Calculated properties

Formula & Symmetry & Method & Remark & Result \\
\hline
S$_{3}$SeTe$_{2}$Zn$_{6}$ & #156 & PBEsol & without LO-TO splitting & highest optical phonon frequency at Γ 328 cm⁻¹ \\
Ge3P4 & P-43m & HSE06 & - & computed energy band gap 0.81 eV \\